DFT results

* MgLaIrSi2 [I-4m2, #119], (1 0 0) face, 8.2 Å film: DFT-HSE06 density of states within about 0.2 eV of the Fermi level 0.494 states/eV per atom
* Y5PtTe4 [I4/mmm, #139], (1 1 0) face, 6.0 Å film: DFT-HSE06 density of states within about 0.2 eV of the Fermi level 0.692 states/eV per atom
* Ru4Co, (0001) film, about 11 Å thick ({111} on the underlying cubic axes): DFT-PBEsol density of states within about 0.2 eV of the Fermi level 1.422 states/eV per atom, spin polarisation near the Fermi level 1.93 %, largest spin moment on one atom 1.355 μB
* CeRuAsO [P4/nmm, #129], (1 0 1) face, 7.2 Å film: DFT-PBEsol (remark: doubtful) density of states within about 0.2 eV of the Fermi level 1.744 states/eV per atom
* Pd4Au3 [Immm], (010) surface, 3.9 Å film: DFT-r2SCAN density of states within about 0.2 eV of the Fermi level 0.963 states/eV per atom
* Ni3Te2Se4 [C2/m], (110) surface, 14.4 Å film: HSEsol density of states within about 0.2 eV of the Fermi level 0.443 states/eV per atom
* Ni2Si [P4/nmm, #129], (1 0 0) face, 15.3 Å film: MS1 density of states within about 0.2 eV of the Fermi level 0.278 states/eV per atom
* SmRh [Pm-3m]: DFT-HSE06 density of states within about 0.2 eV of the Fermi level 1.433 states/eV per atom, spin polarisation near the Fermi level 77.06 %, largest spin moment on one atom 5.737 μB
* Sc3Ru2Au [P4/mmm, #123]: DFT-HSE06 density of states within about 0.2 eV of the Fermi level 0.376 states/eV per atom
* PdNi2Sn4 [C2/m, #12], (0 0 1) face, 15.2 Å film: DFT-HSE06 density of states within about 0.2 eV of the Fermi level 0.424 states/eV per atom
* Pt6Ni5P [Immm, #71], (0 0 1) face, 11.5 Å film: DFT-PBEsol density of states within about 0.2 eV of the Fermi level 1.332 states/eV per atom, spin polarisation near the Fermi level -39.23 %, largest spin moment on one atom 0.763 μB
* PdAu2Sn4 [C2/m], (010) surface, 8.3 Å film: HSE12s density of states within about 0.2 eV of the Fermi level 0.437 states/eV per atom